First-principles data

[r²SCAN on HSE06 geometries] α-quartz SiO2 (P3221), As on Si's site next to C on O's site, charge 0, spin 1/2, about C1 symmetry, nucleus: O with 2 Si at 1.60 to 1.61 Å, 2.87 Å from the atom with the most spin: ¹⁷O C_Q = -4.53 MHz, spin-up minus spin-down electron count in the atom's Voronoi cell = 0.021 electrons
[PBEsol on HSE06 geometries] monoclinic hafnia, Ru_i, charge +2, spin 1, about Ci symmetry, nucleus: O with 4 Hf at 2.18 to 2.29 Å, 2.64 Å from the atom with the most spin, mean of 2 alike (remark: the ground state is unsure; the sign means little, as η is near 1): ¹⁷O C_Q = 1.37 MHz
[r²SCAN on HSE06 geometries] alpha-aluminum oxide (R-3c), (F_O + H_i) complex, charge -1, spin 1/2, about C1 symmetry, nucleus: O with 4 Al at 1.79 to 2.06 Å, 1.88 Å from the atom with the most spin (remark: this charge is never the stable one): ¹⁷O C_Q = 1.70 MHz, spin-up minus spin-down electron count in the atom's Voronoi cell = 0.098 electrons